Simulation summary

Compound	Case	Theory	Remark	Result
As dangling bond (back-bonded to two Ga and one Al) near the Al2O3/As-terminated GaAs(001) interface	1.0 Å into the GaAs from interface 2, the lower As-terminated (001) face of GaAs against Al2O3, total charge 0, reaction: As-H → bare As + H in a nearby bond	r2SCAN + harmonic transition-state theory	one path at one site in one model; the bonds that change differ from those named; only H's modes are counted; no tunnelling; not checked against measurements	kinetic isotope effect on the forward rate, hydrogen over deuterium (at 125 °C) 2.4; kinetic isotope effect on the forward rate, hydrogen over deuterium (at 400 °C) 1.8
a C dangling bond (backed by three C, a C on a Si site of the top layer) near the interface of SiO2 on the polar faces of 4H-SiC (model 4)	0.9 Å into the 4H-SiC from interface 1, the Si face, (0001), of 4H-SiC against SiO2, total charge 0, reaction: C-H + H′2 → C-H′ + HH′	r2SCAN + harmonic transition-state theory	one path at one site in one model; only H's modes are counted; no tunnelling; the same calculation in HSE06 missed its lab check	kinetic isotope effect on the forward rate, hydrogen over deuterium (at 125 °C) 4.0; kinetic isotope effect on the forward rate, hydrogen over deuterium (at 400 °C) 2.5; kinetic isotope effect on the reverse rate, hydrogen over deuterium (at 125 °C) 4.0; kinetic isotope effect on the reverse rate, hydrogen over deuterium (at 400 °C) 2.5
regular O atom near the interface of amorphous Al2O3 on ZnO(11-20)	0.5 Å into the amorphous Al2O3 from interface 1, total charge +1, reaction: O-H → H on another O, sought towards the channel's middle	r2SCAN + harmonic transition-state theory	one path at one site in one model; only H's modes are counted; no tunnelling; not checked against measurements	kinetic isotope effect on the forward rate, hydrogen over deuterium (at 125 °C) 4.1; kinetic isotope effect on the forward rate, hydrogen over deuterium (at 400 °C) 2.5
regular Si-O bond near the a-ZrO2/a-SiO2 interface	1.4 Å into the amorphous SiO2 from interface 1, total charge 0, reaction: Si-O + H2 → Si-H + H-O	r2SCAN + harmonic transition-state theory	one path at one site in one model; only H's modes are counted; no tunnelling; not checked against measurements	kinetic isotope effect on the forward rate, hydrogen over deuterium (at 125 °C) 1.0; kinetic isotope effect on the forward rate, hydrogen over deuterium (at 400 °C) 1.4
regular Si-O bond near the interface of Si4O5N2 on Si(001)	0.7 Å into the Si from interface 1, total charge 0, reaction: Si-O + H2 → Si-H + H-O	r2SCAN + harmonic transition-state theory	one path at one site in one model; only H's modes are counted; no tunnelling; not checked against measurements	kinetic isotope effect on the forward rate, hydrogen over deuterium (at 125 °C) 1.6; kinetic isotope effect on the forward rate, hydrogen over deuterium (at 400 °C) 1.6; kinetic isotope effect on the reverse rate, hydrogen over deuterium (at 125 °C) 2.8; kinetic isotope effect on the reverse rate, hydrogen over deuterium (at 400 °C) 1.9
Si dangling bond with one back bond each to Ge, O and Si near the SiO2/Si0.5Ge0.5(001) interface (Si0.5Ge0.5 strained to Si)	0.7 Å into the Si0.5Ge0.5 from interface 2, total charge 0, reaction: Si• + H2 → Si-H + H	r2SCAN + harmonic transition-state theory	one path at one site in one model; the released atom ends up bonded, not free; only H's modes are counted; no tunnelling; the same calculation in HSE06 missed its lab check	kinetic isotope effect on the forward rate, hydrogen over deuterium (at 125 °C) 4.6; kinetic isotope effect on the forward rate, hydrogen over deuterium (at 400 °C) 2.8; kinetic isotope effect on the reverse rate, hydrogen over deuterium (at 125 °C) 3.8; kinetic isotope effect on the reverse rate, hydrogen over deuterium (at 400 °C) 2.3
regular O atom near the a-Al2O3/a-InGa3Zn2O8 interface	0.8 Å into the amorphous InGa3Zn2O8 from interface 2, total charge +1, reaction: O-H → H on another O, sought towards the channel's middle	r2SCAN + harmonic transition-state theory	one path at one site in one model; an end point may not be fully relaxed; a higher saddle may be missing; the path dips below its start; the reactants have a lower arrangement; only H's modes are counted; no tunnelling; not checked against measurements	kinetic isotope effect on the forward rate, hydrogen over deuterium (at 125 °C) 1.0; kinetic isotope effect on the forward rate, hydrogen over deuterium (at 400 °C) 1.1
near-interface Ge dangling bond with three Ge back-bonds at GeO2/Ge(001) in model 2	0.2 Å into the Ge from interface 2, total charge 0, reaction: Ge• + H2 → Ge-H + H	r2SCAN + harmonic transition-state theory	one path at one site in one model; the released atom ends up bonded, not free; only H's modes are counted; no tunnelling; not checked against measurements	kinetic isotope effect on the forward rate, hydrogen over deuterium (at 125 °C) 4.9; kinetic isotope effect on the forward rate, hydrogen over deuterium (at 400 °C) 2.9; kinetic isotope effect on the reverse rate, hydrogen over deuterium (at 125 °C) 3.7; kinetic isotope effect on the reverse rate, hydrogen over deuterium (at 400 °C) 2.1
oxygen vacancy (V_O) close to the interface between amorphous HfO2 and amorphous In2O3	0.0 Å into the amorphous HfO2 from interface 1, total charge +2, reaction: H in the O vacancy + H on a nearby anion → the vacancy + H2	r2SCAN + harmonic transition-state theory	one path at one site in one model; an end point may not be fully relaxed; may include a change elsewhere in the stack; the start differs between HSE06 and r2SCAN; only H's modes are counted; no tunnelling; not checked against measurements	kinetic isotope effect on the forward rate, hydrogen over deuterium (at 125 °C) 2.0; kinetic isotope effect on the forward rate, hydrogen over deuterium (at 400 °C) 1.7
a regular Si-Si bond near the interface of SiO2 on Si(001)	0.2 Å into the amorphous SiO2 from interface 2, total charge 0, reaction: Si-Si + H2O → Si-OH + H-Si	r2SCAN + harmonic transition-state theory	one path at one site in one model; the bonds that change differ from those named; an end point may not be fully relaxed; only H's modes are counted; no tunnelling; not checked against measurements	kinetic isotope effect on the forward rate, hydrogen over deuterium (at 125 °C) 5.3; kinetic isotope effect on the forward rate, hydrogen over deuterium (at 400 °C) 2.8; kinetic isotope effect on the reverse rate, hydrogen over deuterium (at 125 °C) 2.7; kinetic isotope effect on the reverse rate, hydrogen over deuterium (at 400 °C) 1.9
near-interface N dangling bond with two Si back bonds for Si3N4 on polar-oriented Al0.25Ga0.75N	3.3 Å into the amorphous Si3N4 from interface 1, the metal face, (0001), of Al0.25Ga0.75N against Si3N4, total charge 0, reaction: N• + H2 → N-H + H	r2SCAN + harmonic transition-state theory	one path at one site in one model; only H's modes are counted; no tunnelling; not checked against measurements	kinetic isotope effect on the forward rate, hydrogen over deuterium (at 125 °C) 3.5; kinetic isotope effect on the forward rate, hydrogen over deuterium (at 400 °C) 2.4; kinetic isotope effect on the reverse rate, hydrogen over deuterium (at 125 °C) 2.5; kinetic isotope effect on the reverse rate, hydrogen over deuterium (at 400 °C) 2.0
interfacial Ge dangling bond (Si₂Ge back-bonds) at SiO2 on unstrained Si0.25Ge0.75(001)	0.9 Å into the Si0.25Ge0.75 from interface 1, total charge +1, reaction: Ge-H + H in a bond of the channel → bare Ge + H2	r2SCAN + harmonic transition-state theory	one path at one site in one model; only H's modes are counted; no tunnelling; the same calculation in HSE06 missed its lab check	kinetic isotope effect on the forward rate, hydrogen over deuterium (at 125 °C) 3.1; kinetic isotope effect on the forward rate, hydrogen over deuterium (at 400 °C) 2.0; kinetic isotope effect on the reverse rate, hydrogen over deuterium (at 125 °C) 4.1; kinetic isotope effect on the reverse rate, hydrogen over deuterium (at 400 °C) 2.7
an In dangling bond (backed by two As and two O) near the interface of Al2O3 on In-terminated InAs(001)	1.0 Å into the InAs from interface 1, the upper cation-terminated (001) face of InAs against Al2O3, total charge 0, reaction: In• + H2 → In-H + H	r2SCAN + harmonic transition-state theory	one path at one site in one model; the released atom ends up bonded, not free; may include a change elsewhere in the stack; a carrier stays in the bands, so the reacting atoms have another charge; only H's modes are counted; no tunnelling; not checked against measurements	kinetic isotope effect on the forward rate, hydrogen over deuterium (at 125 °C) 4.6; kinetic isotope effect on the forward rate, hydrogen over deuterium (at 400 °C) 2.9; kinetic isotope effect on the reverse rate, hydrogen over deuterium (at 125 °C) 3.0; kinetic isotope effect on the reverse rate, hydrogen over deuterium (at 400 °C) 2.0
regular B-N bond near the interface of h-BN on monolayer MoS2	1.8 Å into the h-BN from interface 1, total charge 0, reaction: among the atoms of B-N + H2, a step that breaks H-H and forms B-H and N-H	r2SCAN+rVV10 + harmonic transition-state theory	one path at one site in one model; a more direct path may be much lower; an end point may not be fully relaxed; may include a change elsewhere in the stack; only H's modes are counted; no tunnelling; not checked against measurements	kinetic isotope effect on the forward rate, hydrogen over deuterium (at 125 °C) 1.8; kinetic isotope effect on the forward rate, hydrogen over deuterium (at 400 °C) 1.9; kinetic isotope effect on the reverse rate, hydrogen over deuterium (at 125 °C) 4.1; kinetic isotope effect on the reverse rate, hydrogen over deuterium (at 400 °C) 2.4
oxygen vacancy (V_O) close to the interface between amorphous SiO2 and amorphous InGaZnO4	0.1 Å into the amorphous SiO2 from interface 2, total charge 0, reaction: the O vacancy + H2 → 2 H on its cations	r2SCAN + harmonic transition-state theory	one path at one site in one model; only H's modes are counted; no tunnelling; not checked against measurements	kinetic isotope effect on the forward rate, hydrogen over deuterium (at 125 °C) 1.7; kinetic isotope effect on the forward rate, hydrogen over deuterium (at 400 °C) 1.6; kinetic isotope effect on the reverse rate, hydrogen over deuterium (at 125 °C) 1.1; kinetic isotope effect on the reverse rate, hydrogen over deuterium (at 400 °C) 1.1
Si dangling bond (backed by three O) near the interface of nitrided SiO2 on Si0.75Ge0.25(110) strained to Si	6.1 Å into the amorphous SiO2 from interface 1, total charge 0, reaction: Si• + H2 → Si-H + H	r2SCAN + harmonic transition-state theory	one path at one site in one model; only H's modes are counted; no tunnelling; the same calculation in HSE06 missed its lab check	kinetic isotope effect on the forward rate, hydrogen over deuterium (at 125 °C) 5.1; kinetic isotope effect on the forward rate, hydrogen over deuterium (at 400 °C) 3.0; kinetic isotope effect on the reverse rate, hydrogen over deuterium (at 125 °C) 2.2; kinetic isotope effect on the reverse rate, hydrogen over deuterium (at 400 °C) 1.8
a regular In-O bond near the interface of amorphous Al2O3 on bixbyite In2O3(001)	0.6 Å into the bixbyite In2O3 from interface 2, total charge 0, reaction: In-O + H2 → In-H + H-O	r2SCAN + harmonic transition-state theory	one path at one site in one model; only H's modes are counted; no tunnelling; not checked against measurements	kinetic isotope effect on the forward rate, hydrogen over deuterium (at 125 °C) 2.2; kinetic isotope effect on the forward rate, hydrogen over deuterium (at 400 °C) 2.1
regular In-O bond near the a-Al2O3/a-InGaZn4O7 interface	2.0 Å into the amorphous InGaZn4O7 from interface 2, total charge 0, reaction: In-O + H2O → In-OH + H-O	r2SCAN + harmonic transition-state theory	one path at one site in one model; more than one step, with one saddle converged; only H's modes are counted, with one too many at the saddle; no tunnelling; not checked against measurements	kinetic isotope effect on the forward rate, hydrogen over deuterium (at 125 °C) 0.9; kinetic isotope effect on the forward rate, hydrogen over deuterium (at 400 °C) 0.9; kinetic isotope effect on the reverse rate, hydrogen over deuterium (at 125 °C) 1.0; kinetic isotope effect on the reverse rate, hydrogen over deuterium (at 400 °C) 1.0
an O vacancy near the interface of amorphous Al2O3 on amorphous In3GaZn2O8	1.7 Å into the amorphous In3GaZn2O8 from interface 2, total charge +1, reaction: H in the O vacancy → the vacancy + H on a nearby anion	r2SCAN + harmonic transition-state theory	one path at one site in one model; only H's modes are counted; no tunnelling; not checked against measurements	kinetic isotope effect on the forward rate, hydrogen over deuterium (at 125 °C) 1.8; kinetic isotope effect on the forward rate, hydrogen over deuterium (at 400 °C) 1.6; kinetic isotope effect on the reverse rate, hydrogen over deuterium (at 125 °C) 5.0; kinetic isotope effect on the reverse rate, hydrogen over deuterium (at 400 °C) 2.7
unsaturated bond on a Si atom bonded to three other Si atoms, close to the interface of Si2N2O on Si(001)	1.0 Å into the Si from interface 2, total charge 0, reaction: Si• + H2 → Si-H + H	r2SCAN + harmonic transition-state theory	one path at one site in one model; the released atom ends up bonded, not free; an end point may not be fully relaxed; only H's modes are counted; no tunnelling; the same calculation in HSE06 missed its lab check	kinetic isotope effect on the forward rate, hydrogen over deuterium (at 125 °C) 4.6; kinetic isotope effect on the forward rate, hydrogen over deuterium (at 400 °C) 2.8
oxygen vacancy (V_O) close to the interface between amorphous HfO2 and amorphous InGaZnO4	6.7 Å into the amorphous InGaZnO4 from interface 2, total charge 0, reaction: the O vacancy + H2 → 2 H on its cations	r2SCAN + harmonic transition-state theory	one path at one site in one model; may include a change elsewhere in the stack; the reactants have a lower arrangement; only H's modes are counted; no tunnelling; not checked against measurements	kinetic isotope effect on the forward rate, hydrogen over deuterium (at 125 °C) 3.4; kinetic isotope effect on the forward rate, hydrogen over deuterium (at 400 °C) 2.5
near-interface N dangling bond back-bonded to two Si for Si3N4 on Si(001)	0.0 Å into the Si from interface 2, total charge +1, reaction: among the atoms of N-H + H in a bond of the channel, a step that breaks Si-H and Si-H and forms Si-Si and N-H	r2SCAN + harmonic transition-state theory	one path at one site in one model; a more direct path may be much lower; the reactants have a lower arrangement; only H's modes are counted; no tunnelling; the same calculation in HSE06 missed its lab check	kinetic isotope effect on the forward rate, hydrogen over deuterium (at 125 °C) 2.2; kinetic isotope effect on the forward rate, hydrogen over deuterium (at 400 °C) 1.7
a Ge dangling bond (backed by two Ge and one O) near the interface of Al2O3 on Ge(001)	0.9 Å into the Ge from interface 1, the upper (001) face of Ge against Al2O3, total charge +1, reaction: Ge-H + H in a bond of the channel → bare Ge + H2	r2SCAN + harmonic transition-state theory	one path at one site in one model; only H's modes are counted; no tunnelling; not checked against measurements	kinetic isotope effect on the forward rate, hydrogen over deuterium (at 125 °C) 2.5; kinetic isotope effect on the forward rate, hydrogen over deuterium (at 400 °C) 1.8
oxygen vacancy (V_O) close to the interface between amorphous HfO2 and amorphous InGa3Zn2O8	1.0 Å into the amorphous HfO2 from interface 1, total charge +2, reaction: H in the O vacancy + H on a nearby anion → the vacancy + H2	r2SCAN + harmonic transition-state theory	one path at one site in one model; the H2 is bound to the site; the reactants have a lower arrangement; only H's modes are counted, with one too many at the saddle; no tunnelling; not checked against measurements	kinetic isotope effect on the forward rate, hydrogen over deuterium (at 125 °C) 1.9; kinetic isotope effect on the forward rate, hydrogen over deuterium (at 400 °C) 1.4
a Si dangling bond (backed by two Si and one O) near the interface of Al2O3 on Si(001)	0.6 Å into the Si from interface 1, the upper (001) face of Si against Al2O3, total charge 0, reaction: Si• + H2 → Si-H + H	r2SCAN + harmonic transition-state theory	one path at one site in one model; the released atom ends up bonded, not free; may include a change elsewhere in the stack; only H's modes are counted; no tunnelling; the same calculation in HSE06 missed its lab check	kinetic isotope effect on the forward rate, hydrogen over deuterium (at 125 °C) 4.5; kinetic isotope effect on the forward rate, hydrogen over deuterium (at 400 °C) 2.8
near-interface As dangling bond back-bonded to one Al, one Ga and one In in Al2O3/As-terminated In0.5Ga0.5As(001)	1.1 Å into the In0.5Ga0.5As from interface 1, the upper As-terminated (001) face of In0.5Ga0.5As against Al2O3, total charge 0, reaction: As• + H2 → As-H + H	r2SCAN + harmonic transition-state theory	one path at one site in one model; the released atom ends up bonded, not free; only H's modes are counted, with one too many at the saddle; no tunnelling; not checked against measurements	kinetic isotope effect on the forward rate, hydrogen over deuterium (at 125 °C) 3.6; kinetic isotope effect on the forward rate, hydrogen over deuterium (at 400 °C) 2.1; kinetic isotope effect on the reverse rate, hydrogen over deuterium (at 125 °C) 2.7; kinetic isotope effect on the reverse rate, hydrogen over deuterium (at 400 °C) 1.6
threefold-coordinated Si atom bonded to two Si and one O, close to the interface of HfO2/SiO2 on Si(001)	0.5 Å into the Si from interface 4, the lower (001) face of Si against SiO2, total charge +1, reaction: Si-H + H on an anion → bare Si + H2	r2SCAN + harmonic transition-state theory	one path at one site in one model; the reactants have a lower arrangement; only H's modes are counted; no tunnelling; the same calculation in HSE06 missed its lab check	kinetic isotope effect on the forward rate, hydrogen over deuterium (at 125 °C) 5.9; kinetic isotope effect on the forward rate, hydrogen over deuterium (at 400 °C) 3.0
near-interface Ga dangling bond with three N back-bonds at SiO2 on both polar faces of Al0.25Ga0.75N	0.6 Å into the Al0.25Ga0.75N from interface 1, the metal face, (0001), of Al0.25Ga0.75N against SiO2, total charge 0, reaction: Ga• + H2 → Ga-H + H	r2SCAN + harmonic transition-state theory	one path at one site in one model; the H2 is bound to the site; the released atom ends up bonded, not free; only H's modes are counted; no tunnelling; not checked against measurements	kinetic isotope effect on the forward rate, hydrogen over deuterium (at 125 °C) 4.8; kinetic isotope effect on the forward rate, hydrogen over deuterium (at 400 °C) 2.7; kinetic isotope effect on the reverse rate, hydrogen over deuterium (at 125 °C) 6.2; kinetic isotope effect on the reverse rate, hydrogen over deuterium (at 400 °C) 2.9
a regular Zn-O bond near the interface of amorphous HfO2 on amorphous InGaZn4O7	0.2 Å into the amorphous HfO2 from interface 1, total charge 0, reaction: among the atoms of Zn-O + H2O, a step that breaks O-Hf and O-H and forms Ga-O, Zn-O, Zn-O, O-Hf and O-H	r2SCAN + harmonic transition-state theory	one path at one site in one model; a more direct path may be much lower; only H's modes are counted; no tunnelling; not checked against measurements	kinetic isotope effect on the forward rate, hydrogen over deuterium (at 125 °C) 2.3; kinetic isotope effect on the forward rate, hydrogen over deuterium (at 400 °C) 1.7
V_N defect in the interface region of Al2O3 on GaN(0001)	4.1 Å into the GaN from interface 1, the Ga face, (0001), of GaN against Al2O3, total charge +2, reaction: H in the N vacancy → the vacancy + H on a nearby anion	r2SCAN + harmonic transition-state theory	one path at one site in one model; only H's modes are counted; no tunnelling; not checked against measurements	kinetic isotope effect on the forward rate, hydrogen over deuterium (at 125 °C) 1.2; kinetic isotope effect on the forward rate, hydrogen over deuterium (at 400 °C) 1.3
oxygen vacancy (V_O) close to the interface between amorphous Y2O3 and amorphous SiO2	1.3 Å into the amorphous Y2O3 from interface 1, total charge +1, reaction: H in the O vacancy → the vacancy + H on a nearby anion	r2SCAN + harmonic transition-state theory	one path at one site in one model; only H's modes are counted, with one too many at the saddle; no tunnelling; not checked against measurements	kinetic isotope effect on the forward rate, hydrogen over deuterium (at 125 °C) 0.8; kinetic isotope effect on the forward rate, hydrogen over deuterium (at 400 °C) 0.9
near-interface Si dangling bond with three N back-bonds at Si3N4 on both polar faces of GaN	5.1 Å into the amorphous Si3N4 from interface 2, the N face, (000-1), of GaN against Si3N4, total charge 0, reaction: Si-H + H′2 → Si-H′ + HH′	r2SCAN + harmonic transition-state theory	one path at one site in one model; a route with other bond changes is lower; only H's modes are counted; no tunnelling; not checked against measurements	kinetic isotope effect on the forward rate, hydrogen over deuterium (at 125 °C) 2.4; kinetic isotope effect on the forward rate, hydrogen over deuterium (at 400 °C) 1.8; kinetic isotope effect on the reverse rate, hydrogen over deuterium (at 125 °C) 2.4; kinetic isotope effect on the reverse rate, hydrogen over deuterium (at 400 °C) 1.8